Calculated properties

Compound  Space group  System  Functional  Remark  Result
the gas-phase protolysis HfCl3I + HI → HfCl2I2 + HCl  -  -  ωB97X-D3(BJ)  -  Hf-I distance (new bond in the first product) 2.65 Å; Hf-I Mayer bond order (new bond in the first product) 1.23; Hirshfeld charge on the Hf in the first product 0.52 e; H-Cl distance (new bond in the second product) 1.28 Å; H-Cl Mayer bond order (new bond in the second product) 0.99
β-Ga2O3  C2/m  Sb_Ga, Ga site type: 6 × O at mean 2.00 Å, spin polarization 0 μB at q = +2 and 1 μB at q = +1  DFT (r2SCAN)  one charge is never the lowest (negative U); the host also self-traps holes; such values missed their lab check  emission width at 0 K (hole capture at charge +1) 0.64 eV
HfZrO4  Pc  Sr on Hf's site, net spin 1 μB at charge -1 and 0 μB at charge -2  HISS  one charge is never the lowest (negative U); such values missed their lab check  vertical emission energy if radiative (electron capture at charge -1) 3.23 eV; vertical photoionization energy (electron release from charge -2) 6.45 eV
O-vacancy–2F complex near the Al2O3/In0.5Ga0.5As(001) interface, In0.5Ga0.5As cation-terminated  -  distance into In0.5Ga0.5As from interface 1: 0.1 Å (upper cation-terminated (001) face of In0.5Ga0.5As, Al2O3 overlayer)  HISS  one site in one model; not checked against measurements  binding energy (positive if bound) relative to 2 free F atoms (charge -2 before and after) 11.35 eV
corundum (Al2O3)  -  Mg_Al-Y_Al, charge -1, atom: O with 2 Al at 1.79 to 1.87 Å, 1 Mg at 1.97 Å and 1 Y at 2.23 Å, 2.0 Å from the defect  HSE06 ΔSCF on r2SCAN geometries  such values missed their lab check  core-level O 1s binding-energy shift (relative to the perfect crystal) -1.27 eV
S-doped GaAlAs2 (P-4m2, 1.56% of As sites substituted, 3.4×10²⁰ cm⁻³)  -  ordered alloy, neutral dopants in a periodic supercell, undoped r2SCAN lattice parameters, without SOC  DFT (r2SCAN)  not checked against measurements  band velocity relative to the undoped band's (corrected for the array's band folding, at the Fermi surface) 0.99; spectral weight kept by the unfolded band (at the Fermi surface) 81 %; share of the band on S (at the Fermi surface) 3.8 %; share of the band on the replaced atom before doping (at the Fermi surface) 0.6 %
gas-phase dissociative electron attachment e⁻ + ScCl3(NMe3) → ScCl2(NMe3)⁻ + Cl  -  -  r2SCAN-D4//ωB97X-D3(BJ)  not checked against measurements; a ground state's spin is unsure  thermochemical threshold energy at 0 K 5.19 eV
Ta(CH3)3(NH2)Cl2_ad on N-term. ε-TaN(10-11)  -  -  rev-vdW-DF2  this method missed its lab check; a bond is so stretched that an adsorbate may be little more than its pieces; a pose with a barely broken bond is lower; some starts fell apart, so it may be short-lived  formation energy (against Ta(s), CH4(g), HCl(g), NH3(g) and H2(g)) -2.77 eV
first reaction intermediate formed when H3PO4 breaks the Si-O bond of Si(OSiH3)(OH)2-OSiH3 (a model cluster for SiO2) in water  -  1 further explicit water, etchant at 1 mol/L, associative path; at this point: adduct  B3LYP-D4/C-PCM  -  Si-O distance (bond to the leaving group) 1.650 Å
NO adsorbed on Ge(100)-(2×1) with one OH and one H per dimer, all OH on the same side of the row  -  non-dissociative adsorption, θ = 0.78 nm⁻²  rev-vdW-DF2//r2SCAN+rVV10  not checked against measurements; at best metastable, as a reacted form is lower in r2SCAN+rVV10  adsorption energy (negative if bound) -0.23 eV
Cl-substituted H/4H-SiC(0001) (one H atop each outermost Si, 1.0 H per nm² replaced)  -  periodic surface cell, 0.98 nm² in area  RPBE//r2SCAN+rVV10  on the hexagonally stacked one of this polytype's two terraces; r2SCAN+rVV10 missed its lab check on level shifts  shift of the vacuum level from the unmodified surface (against the potential deep in the slab) 0.15 eV
Al3Zr  I4/mmm  free-standing 3.66 nm thick (001) film, D023 structure, 25 atomic layers, both faces Al-terminated and cut 2.14 Å above the next Al/Zr layer  RPBE on rescaled r2SCAN geometries  this method missed its lab check on elements' work functions  work function 4.11 eV
Si3N4 (amorphous, surface NH2: 4.3 nm⁻², surface NH: 4.3 nm⁻²)  -  band of the Si-N stretch of NH2 bonded to Si (the lower in wavenumber of 2 such; 2 modes per cell) at the reacting site after the step N-H* + SiMe3(NMe2) → N-SiMe3* + HNMe2, computational cell 1.2 nm² in area  r2SCAN+rVV10  not checked against measurements; one small patch, and a learned potential made the glass; the product may have lower forms  infrared intensity (per cell, field normal to the surface) 5.3 km/mol
aqueous cleavage of the Si-N bond of Si(NH2)F2-N(SiH3)2 (a cluster model of silicon nitride) by the HO2⁻ anion with its O-O bond intact  -  plus 3 explicit H2O, etchant conc. 1 M, proceeding associatively  ωB97M-V/SMD//B3LYP-D4  this method missed its lab check  electronic energy of the fourth intermediate relative to the separated reactants (adduct) -142.1 kJ/mol; electronic energy of the fifth transition state relative to the separated reactants (H transfer) -83.4 kJ/mol; electronic energy of the fifth intermediate relative to the separated reactants (adduct) -101.4 kJ/mol; electronic energy of the sixth transition state relative to the separated reactants (Si-N breaks) -80.3 kJ/mol; electronic energy of the product complex relative to the separated reactants -137.8 kJ/mol
hexagonal La2O3  P-3m1  Zr_La-H_i, charge -2, atom: O with 1 Zr at 2.13 Å and 4 La at 2.73 to 2.75 Å, 2.1 Å from the defect  HSE06 ΔSCF on r2SCAN geometries  such values missed their lab check  core-level O 1s binding-energy shift (relative to the same site in the perfect crystal) 0.29 eV; core-level O 1s binding-energy shift (relative to the mean over O's sites in the perfect crystal) 0.02 eV
In2O3 in the amorphous phase  -  In atom (bonded to 6 O; 3.95 Å from the defect) at an O vacancy holding one H (charge +1; as H on metal; the missing O was bonded to 4 In; nearest metals In at 2.0 Å, In at 2.3 Å, In at 2.4 Å, In at 2.8 Å and In at 4.0 Å)  DFT (r2SCAN)  not checked against measurements; a learned potential made the glass; without the cell's charged background, about 0.2 eV higher per unit of positive charge; with the core hole its sign may differ  initial-state In 1s binding-energy shift (relative to its element's mean in the defect-free film) -0.41 eV; initial-state In 1s binding-energy shift (relative to the same atom without the defect) 0.16 eV